Computed values

Crystal; Symmetry; System; Functional; Enthalpy of formation [eV per atom]; measured
PbI2; P1, No. 1; -; PBE; -0.6; PbI2 (CdI2 type, P-3m1): formation enthalpy -0.6049 eV/atom (298 K)
KAu5S4; I4/m, No. 87; -; HSE06; -0.3; -
Li5C3S2; P-3m1, No. 164; -; PBE; -0.7; -
NpSe3; P21/m, No. 11; -; r2SCAN; -1.3; -
Rb2PbCl6; Fm-3m; -; r²SCAN+U; -1.5; formation enthalpy -1293 kJ/mol (single crystal, 298 K)
Ba2Mn3P2O2; I4/mmm, No. 139; -; r2SCAN; -1.7; -
Fe2SiO4 spinel; -; -; HSE06; -2.1; formation enthalpy -1471 kJ/mol (γ, 298 K)
LaPtAuSi2; I4mm, No. 107; -; r2SCAN; -0.9; -
K3Sb2Cl9; P321; -; r²SCAN+rVV10; -1.6; -
Rb2PtTe2; Immm, No. 71; -; r2SCAN; -1.0; -
Tl5Mo6Te8; Pm, No. 6; spin-restricted; r2SCAN; -0.3; -
Ni4MnO8; C2/m, No. 12; -; r2SCAN; -1.2; -
V2SCl3; C2/c, No. 15; -; r²SCAN+U+rVV10; -1.3; -
La2Cu2O5; Pbam, No. 55; -; PBE; -2.1; -
NaEu2O3; Immm, No. 71; -; r2SCAN; -2.8; -
(S3F3)(AsF6); Cm, No. 8; -; r²SCAN+D4; -1.6; -
W2Co3Be; Cmcm, No. 63; spin-restricted; r2SCAN; 0.0; -
KTiCrH7; Cmme; -; PBE; -0.1; -
UTa4C5; C2/m; -; r2SCAN; -0.6; -
Ag2SrSiSe4; I-42m; -; HSE06; -0.9; -
MgPd3O4; P-43n, No. 218; -; r2SCAN; -1.1; -
La2ZrSeS4; Pbam; -; r²SCAN+rVV10; -2.2; -
Cs2Pb2O3; I213, No. 199; -; r2SCAN; -1.4; -
Ca2PH; Fd-3m, No. 227; -; PBE; -0.8; -
K2HfSe3; Cmc21, No. 36; -; PBE; -1.4; -
BaIrPH; P4/nmm, No. 129; -; r2SCAN; -0.9; -
beta-Ag2Te; -; -; PBE; -0.1; formation enthalpy -36 kJ/mol (298.15 K)
BaSc2OF6; Amm2, No. 38; -; r2SCAN; -4.1; -
BaMnO2; P21/c, No. 14; -; r²SCAN+U; -2.4; -
zircon-type NdCrO4; -; -; PBE; -2.6; -
MnAs2O7; C2, No. 5; -; r2SCAN; -1.4; -
CsKLaTaO5; P4/nmm; -; r2SCAN; -3.0; -